Calculated properties

Within r²SCAN, CuMgAs2O7 (P21/c) is found to have a root-mean-square displacement of Cu along one axis at 298 K of 0.087 Å, a root-mean-square displacement of Mg along one axis at 298 K of 0.082 Å, a root-mean-square displacement of As along one axis at 298 K of 0.069 Å and a root-mean-square displacement of O along one axis at 298 K of 0.103 Å.
Si7C (P-43m) was studied in r²SCAN, where its root-mean-square displacement of Si along one axis at 298 K equals 0.073 Å and its root-mean-square displacement of C along one axis at 298 K equals 0.073 Å.
BaNd2CuO5 (P4/mbm) was studied in r²SCAN, where its root-mean-square displacement of Ba along one axis at 298 K equals 0.087 Å, its root-mean-square displacement of Nd along one axis at 298 K equals 0.064 Å, its root-mean-square displacement of Cu along one axis at 298 K equals 0.066 Å and its root-mean-square displacement of O along one axis at 298 K equals 0.090 Å.
Within r2SCAN+U, CaLaCrTiO6 (Pc) is found to have a root-mean-square displacement of Ca along one axis at 298 K of 0.084 Å, a root-mean-square displacement of La along one axis at 298 K of 0.071 Å, a root-mean-square displacement of Cr along one axis at 298 K of 0.053 Å, a root-mean-square displacement of Ti along one axis at 298 K of 0.059 Å and a root-mean-square displacement of O along one axis at 298 K of 0.078 Å.
Within r²SCAN, Rb2AgF5 (P4/mmm) is found to have a root-mean-square displacement of Rb along one axis at 298 K of 0.171 Å, a root-mean-square displacement of Ag along one axis at 298 K of 0.108 Å and a root-mean-square displacement of F along one axis at 298 K of 0.166 Å.
Rb2B12H12 (Fm-3) was studied in r²SCAN, where its root-mean-square displacement of Rb along one axis at 298 K equals 0.168 Å, its root-mean-square displacement of B along one axis at 298 K equals 0.149 Å and its root-mean-square displacement of H along one axis at 298 K equals 0.205 Å.
Within r²SCAN, LaAuIn (P-62m) is found to have a root-mean-square displacement of La along one axis at 298 K of 0.092 Å, a root-mean-square displacement of Au along one axis at 298 K of 0.101 Å and a root-mean-square displacement of In along one axis at 298 K of 0.096 Å.
wurtzite cuprous iodide (P63mc) was studied in r2SCAN+rVV10, where its root-mean-square displacement of Cu along one axis at 298 K equals 0.154 Å and its root-mean-square displacement of I along one axis at 298 K equals 0.122 Å.
Within r²SCAN, Ni3AuSi6 (R-3m) is found to have a root-mean-square displacement of Ni along one axis at 298 K of 0.068 Å, a root-mean-square displacement of Au along one axis at 298 K of 0.114 Å and a root-mean-square displacement of Si along one axis at 298 K of 0.072 Å.
BaNi2Si2 (Cmcm) was studied in r²SCAN, where its root-mean-square displacement of Ba along one axis at 298 K equals 0.108 Å, its root-mean-square displacement of Ni along one axis at 298 K equals 0.084 Å and its root-mean-square displacement of Si along one axis at 298 K equals 0.085 Å.
Within r2SCAN+rVV10, NaTlAc2Te4 (P2/m) is found to have a root-mean-square displacement of Na along one axis at 298 K of 0.199 Å, a root-mean-square displacement of Tl along one axis at 298 K of 0.144 Å, a root-mean-square displacement of Ac along one axis at 298 K of 0.112 Å and a root-mean-square displacement of Te along one axis at 298 K of 0.118 Å.
Within r²SCAN, Cu4SnP10 (R3m) is found to have a root-mean-square displacement of Cu along one axis at 298 K of 0.113 Å, a root-mean-square displacement of Sn along one axis at 298 K of 0.101 Å and a root-mean-square displacement of P along one axis at 298 K of 0.079 Å.
alpha-B2O3 (P3121) was studied in r²SCAN, where its root-mean-square displacement of B along one axis at 298 K equals 0.081 Å and its root-mean-square displacement of O along one axis at 298 K equals 0.090 Å.
MgFeAlO4 (P4122) was studied in r2SCAN+U, where its root-mean-square displacement of Mg along one axis at 298 K equals 0.067 Å, its root-mean-square displacement of Fe along one axis at 298 K equals 0.063 Å, its root-mean-square displacement of Al along one axis at 298 K equals 0.060 Å and its root-mean-square displacement of O along one axis at 298 K equals 0.066 Å.
Within r2SCAN+rVV10, gamma′-GaSe (R-3m) is found to have a root-mean-square displacement of Ga along one axis at 298 K of 0.108 Å and a root-mean-square displacement of Se along one axis at 298 K of 0.105 Å.
Within r2SCAN+rVV10, MnHfSe4 (P2/m) is found to have a root-mean-square displacement of Mn along one axis at 298 K of 0.092 Å, a root-mean-square displacement of Hf along one axis at 298 K of 0.106 Å and a root-mean-square displacement of Se along one axis at 298 K of 0.097 Å.